- MnPaSi$_{2}$(010) surface (Pnma): r2SCAN+rVV10 E$_{vac}$ − E$_{F}$ 3.82 eV
- Sn$_{5}$Ac(103) surface (Immm): r2SCAN E$_{vac}$ − E$_{F}$ 3.88 eV
- Nb2Te (P21/m), (001) surface: r2SCAN+D4 E$_{vac}$ − E$_{F}$ 3.79 eV
- In4Sb3Se (I-42m), (102) surface: r2SCAN+rVV10 E$_{vac}$ − E$_{F}$ 4.05 eV